Simulation summary

With HSE06 (partly with r2SCAN force constants) + T-matrix and Boltzmann transport, we obtain for Mo on Si's site in 4H-SiC in P63mc (4H polytype, quasi-cubic (k) Si site, charge +1, 1 unpaired electron, no free-carrier scattering, averaged over directions) (remark: the same calculation in r2SCAN missed its lab check on dopants that give free carriers; the defect's scattering is probably a little low; leaves out scattering by the defect's spin or reorientation; rough, as its electronic state depends on the k-points; the force constants are rough) a defect density threshold for 10% suppression of κ_ph at room temperature of 1.2e+18 cm^-3 and a defect density threshold for 50% suppression of κ_ph at room temperature of 3.5e+19 cm^-3. Calculations on a substitutional vanadium impurity at the Ga site in β-gallium sesquioxide in C2/m, no. 12 (direction-averaged, octahedral Ga position, defect charge +2, carrier scattering of phonons omitted) with PBEsol (partly with r2SCAN force constants) + T-matrix and Boltzmann transport (remark: the same calculation in r2SCAN missed its lab check on dopants that give free carriers; the defect's scattering is probably a little low; the change in the bonds probably reaches beyond the atoms calculated) yield a defect density threshold for 10% suppression of κ_ph at room temperature of 3.9e+19 cm^-3 and a defect density threshold for 50% suppression of κ_ph at room temperature of 6.7e+20 cm^-3.